r2SCAN predicts that an O atom (bonded to 3 In and 1 Ga at 1.96 to 2.28 Å) in InGaZnO4 in the amorphous state (sample 4, generated by quenching, no defect introduced) (remark: such values missed their lab check; a learned potential made the glass; the sign means little, as η is near 1) has a ¹⁷O quadrupolar coupling constant C_Q of -1.73 MHz and an EFG tensor asymmetry of 0.91. ωB97M-V//r2SCAN+rVV10 gives MoO2Cl2 adsorbed on a full inhibitor layer of trimethoxy(propyl)silane (bound by Si(nPr)(OMe)3 + H* → SiC5H13O2* + CH4O; 0.7 per nm²) on amorphous SiO2 with a methylated surface, used as a model of SiOCH, having 2.8 Si-CH3 and 1.4 OH per square nanometer (cell footprint 1.45 nm²) (remark: not checked against measurements; one patch of a glass that a learned potential made; the slab may have a lower form) an adsorption energy for molecular (undissociated) adsorption, negative if favorable of -0.58 eV.